zinc blende Si₀.₅Ge₀.₅, complex of a substitutional B impurity at the Ge site and a substitutional P impurity at the Si site, an ordered alloy, charge 0, C3v symmetry, local vibrational mode: the highest of 5, 2-fold degenerate | r²SCAN | harm. freq.: 582 cm-1 | ω_harm (64-site cell, 1 k-point): 593 cm-1 | ω_harm (defect B: ¹¹B → ¹⁰B): 605 cm-1
Ir(111) covered by a quarter monolayer of fcc-hollow O in a (2×2) structure, band of the bend of CH bonded to two C and Ru (mixed with the bend of OH bonded to two Ir; the 7th highest in wavenumber of 7 such; one mode per cell) at the reacting site after the step RuCp2 → C10H9Ru* + H* (RuCp2 dissociates at a C-H bond of a ring), supercell cross-section 1.0 nm² | rev-vdW-DF2 (remark: such values missed their lab check in r2SCAN+rVV10; the product may have lower forms) | harm. freq.: 788 cm-1
GaN, complex of a substitutional B impurity at the Ga site and a substitutional Mg impurity at the Ga site, charge 0, C1 symmetry, local vibrational mode: the highest of 9, mainly a stretch of N-B | r²SCAN | harm. freq.: 1001 cm-1 | ω_harm (defect B: ¹¹B → ¹⁰B): 1033 cm-1 | harmonic vibrational frequency with one ¹⁴N atom 1.49 Å from the defect's B replaced by ¹⁵N: 992 cm-1
α-cristobalite SiO2(101) with 4.9 single silanols per nm², band of the O-H stretch of weakly hydrogen-bonded OH bonded to Si (the highest in wavenumber of 3 such; 2 modes per cell) at the reacting site after the step Hf-O-H* + ZrCl4 → Hf-O-ZrCl3* + HCl (earlier: HfCl4 binds at O-H and loses Cl as HCl, then H2O replaces the grafted group's Cl with OH, releasing HCl (three times)), 1.6 nm² cell | rev-vdW-DF2 (remark: such values missed their lab check in r2SCAN+rVV10; the product may have lower forms) | intensity-weighted centroid of the harmonic frequencies: 3615 cm-1